At the r2SCAN level, orthorhombic NbAsO4 in Pnna shows a 4d orbital population per Nb atom (occupied states) of 2.5, a niobium 4d band centre (filled states only, valence band top at zero) of -3.79 eV, a 4s orbital population per As atom (occupied states) of 1.5, an arsenic 4s band centre (filled states only, valence band top at zero) of -7.22 eV, a 4p orbital population per As atom (occupied states) of 1.6 and an arsenic 4p band centre (filled states only, valence band top at zero) of -4.08 eV.
According to r²SCAN+rVV10, rhombohedral RbCeS2 in R-3m has an avg. Bader charge (Rb) of 0.80 e, an avg. Bader charge (Ce) of 1.89 e and an avg. Bader charge (S) of -1.34 e.